Computed values

| Formula | Symmetry | System | Method | Remark | Result |
|---|---|---|---|---|---|
| NiAuBi3 | P21/m | +2.25% shear strain between [010] and [001] | MACE-MPA-0 (machine-learned potential) | - | energy relative to the unstrained structure 0.584 meV per atom; shear stress τ 0.324 GPa |
| BeCN2 | I-4m2 | +3% biaxial strain in the (001) plane | TM | - | energy relative to the unstrained structure 10.04 meV per atom; mean in-plane stress (negative in compression) 5.346 GPa |
| Se4O9 | R-3 | -2% biaxial strain in the (0001) plane | MACE-MPA-0+D3(BJ) (machine-learned potential) | - | energy relative to the unstrained structure 3.779 meV per atom; mean in-plane stress (negative in compression) -2.415 GPa |
| Mn3Co4Ge (manganese cobalt germanide) | I4/mmm | +1.6% biaxial strain in the (100) plane, other dimensions held | DFT-HSE06 | doubtful | energy relative to the unstrained structure 3.926 meV per atom; mean in-plane stress (negative in compression) 2.633 GPa |
| Sr2CaPbTe4 (strontium calcium lead telluride) | P2/m | +1% uniaxial strain along [001] | BEEF-vdW | - | energy relative to the unstrained structure 0.485 meV per atom; tension-positive uniaxial stress 0.432 GPa |
| palladium diselenide (PdSe2) | Pa-3 | +2.25% biaxial strain in the (001) plane | DFT-r2SCAN | - | energy relative to the unstrained structure 4.402 meV per atom; mean in-plane stress (negative in compression) 1.609 GPa |
| NaCaLaBr6 (sodium calcium lanthanum bromide) | P3 | -0.75% biaxial strain in the (11-20) plane | DFT-r2SCAN | - | energy relative to the unstrained structure 0.508 meV per atom; mean in-plane stress (negative in compression) -0.384 GPa |
| CsBrF2 | R-3m | +1.5% biaxial strain in the (0001) plane, other dimensions held | DFT-PBEsol | - | energy relative to the unstrained structure 1.019 meV per atom; mean in-plane stress (negative in compression) 0.448 GPa |
| InVO4 | Cmcm | +1.6% uniaxial strain along [100], other dimensions held | DFT (LDA) | - | energy relative to the unstrained structure 2.199 meV per atom; tension-positive uniaxial stress 3.318 GPa |
| aluminum antimonide (AlSb) | P4_2/mnm | -1.5% uniaxial strain along [110] | SCAN+rVV10 | - | energy relative to the unstrained structure 1.148 meV per atom; tension-positive uniaxial stress -0.774 GPa |
| mercuric fluoride (HgF2) | Pnma | +3% uniaxial strain along [100] | DFT-r2SCAN | - | energy relative to the unstrained structure 2.290 meV per atom; tension-positive uniaxial stress 1.860 GPa |
| Ga2AsSb | P-4m2 | +2.25% biaxial strain in the (001) plane, other dimensions held | PET-OMAD-S+D3(BJ) (machine-learned potential) | - | energy relative to the unstrained structure 9.875 meV per atom; mean in-plane stress (negative in compression) 2.727 GPa |